Li$_{2}$CeP$_{2}$(0001) on a BeS(111)B substrate; r2SCAN+rVV10 with HSE06 band edges; valence band lineup (Li$_{2}$CeP$_{2}$ measured from BeS) -0.30 eV; conduction band lineup (Li$_{2}$CeP$_{2}$ measured from BeS) -2.95 eV
BaTe(100) on a HfSe$_{3}$(001) substrate; r2SCAN+rVV10 with HSE06 band edges; valence band lineup (BaTe measured from HfSe$_{3}$) 0.95 eV; conduction band lineup (BaTe measured from HfSe$_{3}$) 2.16 eV